DFT results

clean Mo(110), surface Mo atom (bonded to 10 Mo, and to O and Mo of the adsorbate; level with the adsorbate-free surface's top heavy atom; one of 2 alike) beside reacted MoO2Cl2 (split into ClMo (on Mo), 2 × O (on Mo) and Cl (on Mo)), coverage = 0.89/nm2 | RPBE ΔSCF on r2SCAN+rVV10 geometries (remark: its lab check passed, but had no case like this; other products may be lower) | BE(Mo 3d5/2) relative to the Fermi edge with single-line experimental calibration: 227.65 eV | Mo 3d5/2 binding energy shift relative to the substrate peak: -0.25 eV
product-side complex on the gas-phase ligand-exchange pathway from SiH₂Cl₂ + Al(CH₃)₃ to SiHCl₂CH₃ + AlH(CH₃)₂, singlet state | ωB97M-V//ωB97X-D3(BJ) (remark: not checked against measurements) | enthalpy relative to the separated reactants at 298 K: -49.0 kJ mol⁻¹
cubic GaAs [F-43m, cubic], Sb replacing Ga at the coherent twin interface with (111) twin plane, twinned by rotation, not reflection, net charge 0 | r2SCAN (VASP) (remark: not checked against measurements) | E_seg at the site nearest the fault plane, negative for binding: -0.082 eV | minimum segregation energy among sites near the fault, negative if attractive: -0.190 eV | change in the fault energy per 1% of sites (of the Ga sites, estimated for a dilute random solution): -2.4 mJ/m²
oxygen vacancy (V_O) in a-In₂O₃, sample-averaged value | DD-PBE0 + transition-state theory with r2SCAN prefactors (remark: a learned potential made the glass; not checked against measurements) | lg(D / cm² s⁻¹) at 100 °C, Fermi level at EC, with trapping at charge 0: -16.6 | lg(D / cm² s⁻¹) at 200 °C, Fermi level at EC, with trapping at charge 0: -13.4 | lg(D / cm² s⁻¹) at 300 °C, Fermi level at EC, with trapping at charge 0: -11.3 | lg(D / cm² s⁻¹) at 400 °C, Fermi level at EC, with trapping at charge 0: -9.8
substrate-free film of 6 cation layers cut parallel to (10-10) from a wurtzite-type ZnO crystal (P63mc), 2×1 cell, with 2 × (O replaced by 2 F) on each face per 34 Å² cell | one-shot HSE06 on r2SCAN+rVV10 orbitals and geometries (remark: not checked against measurements; the k-mesh can miss a band edge) | energy from the valence band maximum to the vacuum level (average of both surfaces): 8.95 eV | depth of the conduction band minimum below the vacuum level, averaged over both faces: 6.14 eV | calculated bandgap energy (counting any surface states): 2.8 eV
hexagonal Os [P6₃/mmc, hexagonal], (0001) I1 intrinsic stacking fault, 2% biaxial tensile strain in the plane | PBEsol on r2SCAN geometries (remark: not checked against measurements) | planar fault energy: 458 mJ/m²
4H-SiC, Bi dopant on a Si site, 4H, hexagonal silicon site, +1 charge state, defect density 1e20 cm⁻³, electron-phonon scattering neglected | PBEsol (partly with r2SCAN force constants) + T-matrix and Boltzmann transport (remark: the same calculation in r2SCAN missed its lab check on dopants that give free carriers; the defect's scattering is probably a little low; from a small supercell, whose images affect the defect strongly) | κL (⊥ c, 300 K): 133 W/(m·K) | lattice contribution to the thermal conductivity in the c direction at room temperature: 117 W/(m·K)
OH- and NH-terminated β-Si₃N₄(0001) (6.0 OH/nm², 6.0 NH/nm²), reaction O-H* + Ru(dmbd)(CO)3 → O-Ru(CO)3(dmbd·H)* (Ru(dmbd)(CO)3 = tricarbonyl(2,3-dimethylbutadiene)ruthenium), A = 1.50 nm², P = 10 Pa | transition-state theory on optB88-vdW//r2SCAN+rVV10 (remark: r2SCAN+rVV10 missed its lab check on sticking probabilities; the product can fall back, so it assumes a further step that takes 1 s; the saddle may be that of another motion; the slab has a lower form) | lg(r_net / s⁻¹) per site, competing pathways excluded, T = 150 °C: -9.1 | lg(r_net / s⁻¹) per site, competing pathways excluded, T = 250 °C: -10.3 | lg(r_net / s⁻¹) per site, competing pathways excluded, T = 350 °C: -11.1 | lg(r_net / s⁻¹) per site, competing pathways excluded, T = 450 °C: -11.6
interstitially incorporated Ru in amorphous Zn₂SiO₄, q = +2 e, averaged over the simulation cells | DD-PBE0 on r2SCAN geometries (remark: not checked against measurements; a learned potential made the glass; a lower path may be missing) | Em (10 Å, from lowest-energy site): 3.12 eV
polar orthorhombic (Pca21) ZrO2 with Mo on 6.25% of the cation sites and compensating vacancies on 3.12% of the cation sites, stress-free, one quasi-random Zr29Mo2O64 cell, uniform polarization reversal with the polar and spacer layers swapping roles | r2SCAN+rVV10 (remark: the band's highest image may be no saddle; another path to the same state is lower) | transition-state cell volume normalised by the number of cation sites: 36.72 Å^3 | calculated bandgap energy (at the transition state): 2.4 eV
WSi₂/TiN/WSi₂ heterostructure with C11b (110) leads and a rocksalt (111) spacer that is N-terminated and 7 atomic planes thick, bottom-to-top order, 3:7:3 commensurate interface supercell (surface cells per layer), max. strain 1%, layer-to-layer twist of close-packed rows 19°, then 19° | r²SCAN (remark: an idealized interface) | perpendicular distance from the topmost atomic plane of the lower WSi₂ to the lowest atomic plane of TiN: 1.65 Å | shortest Si-N contact at the bottom TiN-on-WSi₂ interface: 1.82 Å | shortest Si-Ti contact at the bottom TiN-on-WSi₂ interface: 2.96 Å | shortest W-N contact at the bottom TiN-on-WSi₂ interface: 2.09 Å | shortest W-Ti contact at the bottom TiN-on-WSi₂ interface: 2.82 Å
Sc(N(CH3)2) adsorbed on Al/Sc-terminated Al3Sc(111) | rev-vdW-DF2 | d_min(Sc–Al), adsorbate Sc to surface Al: 2.72 Å | shortest bond between an Sc atom of the adsorbate and an Sc atom of the surface: 3.27 Å | d_min(N–Sc), adsorbate N to surface Sc: 2.25 Å | intra-adsorbate Sc–C bond length: 2.64 Å | intra-adsorbate C–H bond length: 1.14 Å | intra-adsorbate Sc–N bond length: 2.16 Å